Simulation summary

compound; method; N-O bond length within the adsorbate [Å]
Co(CO)2(NO) on the mixed aluminum/cobalt-terminated CoAl (110) surface; rev-vdW-DF2; 1.16